Calculated properties

[r²SCAN with HSE06 band edges] ZnGaAsS [R3m], gallium vacancy defect (remark: further charges may be stable): number of unpaired electrons in the +1 charge state = 0.00, number of unpaired electrons in the -1 charge state = 0.00, number of unpaired electrons in the -2 charge state = 1, number of unpaired electrons in the -3 charge state = 0.00
[r²SCAN with HSE06 band edges] Mg4TiN4 [P-1], Ti on Mg's site, site 2i at 0.25 0.74 0.5 (remark: further charges may be stable): number of unpaired electrons in the +2 charge state = 0.00, number of unpaired electrons in the +1 charge state = 1
[r²SCAN with HSE06 band edges] Y2(CO3)3 [I213], yttrium-site cobalt (remark: further charges may be stable): number of unpaired electrons in the +3 charge state = 3, number of unpaired electrons in the +2 charge state = 2, number of unpaired electrons in the +1 charge state = 1, number of unpaired electrons in the 0 charge state = 0.00, number of unpaired electrons in the -1 charge state = 3, number of unpaired electrons in the -2 charge state = 2
[r²SCAN with HSE06 band edges] lithium uranium oxide Li4UO5 [I4/m], oxygen-site chlorine, site 8h at 0.09 0.71 0: number of unpaired electrons in the +1 charge state = 0.00, number of unpaired electrons in the 0 charge state = 1
[r²SCAN with HSE06 band edges] CuAu-type InGaP2, indium vacancy defect: number of unpaired electrons in the +3 charge state = 0.00, number of unpaired electrons in the +1 charge state = 0.00, number of unpaired electrons in the -2 charge state = 1, number of unpaired electrons in the -3 charge state = 0.00
[r²SCAN with HSE06 band edges] scandium aluminum carbide ScAl3C3 [P63/mmc], aluminum antisite on the carbon site, site 4f at 1/3 2/3 0.09 (remark: further charges may be stable): number of unpaired electrons in the +3 charge state = 0.00, number of unpaired electrons in the +2 charge state = 1, number of unpaired electrons in the +1 charge state = 0.00, number of unpaired electrons in the 0 charge state = 1, number of unpaired electrons in the -1 charge state = 0.00
[r²SCAN with HSE06 band edges] zinc indium gallium oxide ZnInGaO4 [Cmcm], zinc-site lithium (remark: further charges may be stable): number of unpaired electrons in the 0 charge state = 1, number of unpaired electrons in the -1 charge state = 0.00
[r²SCAN with HSE06 band edges] orthorhombic Zr3N4, zirconium-site vanadium, site 4c at 0.07 0.25 0.12: number of unpaired electrons in the +1 charge state = 0.00, number of unpaired electrons in the 0 charge state = 1, number of unpaired electrons in the -1 charge state = 2